Simulation summary

With r²SCAN + dilute-defect thermodynamics, we obtain for interstitial aluminum in hexagonal Al3Zr4 (P6/mmm) (remark: not checked against measurements; a host atom left its site as it relaxed) an effective defect formation energy in the stoichiometric compound at low temperature of 4.31 eV. Calculations on the silicon vacancy in orthorhombic Rh2Si (Pnma) with RPBE + dilute-defect thermodynamics (remark: not checked against measurements) yield an effective defect formation energy in the stoichiometric compound at low temperature of 1.42 eV.